Q: What does r2SCAN+SOC give for germanium on the silicon site in Co1 Si1 Zr1 [Pnma] (x_Ge = 12.5%)?
A: The D(E) averaged from about 0.4 eV below to about 0.4 eV above E$_{F}$ is 0.656 states/eV per atom.

Task: estimate the AM05 result for Cu2 O3 Sr1 [Pmmn].
Answer: D(E) averaged from about 0.4 eV below to about 0.4 eV above E$_{F}$ 0.303 states/eV per atom

Task: estimate the r2SCAN+rVV10 result for Ta$_{2}$GaC MAX phase.
Answer: D(E) averaged from about 0.4 eV below to about 0.4 eV above E$_{F}$ 0.333 states/eV per atom

Q: What does HSE06 give for a neutral La-on-Pd antisite in LaPdAuSn2 [P-1] (30-atom cell)?
A: The D(E) averaged from about 0.4 eV below to about 0.4 eV above E$_{F}$ is 0.358 states/eV per atom.